| Formula | Case | Functional | Remark | Cation–anion polar displacement along the film normal in cation plane 7 [Å] | Cation–anion polar displacement along the film normal in cation plane 8 [Å] |
|---|---|---|---|---|---|
| a shorted capacitor of wurtzite Al0.67Sc0.33N (0001) between Pt(111) electrodes | 8 cation planes thick, ordered alloy with zigzag chains of the rarer cation, fcc Pt strained to fit the film, abrupt single-domain model, with Hf in place of all the outermost cations at its top interface, polarized away from the top interface, planes counted from the interface that the polarization points away from | r²SCAN+rVV10 | not checked against measurements | 0.48 | 0.53 |